Simulation summary

[DFT (PBEsol)] TiMoCN [R3m]: density of electronic states g(E) within roughly 0.2 eV on either side of the Fermi level = 0.389 states/eV per atom, average electron speed at the Fermi level = 5.315 10⁵ m/s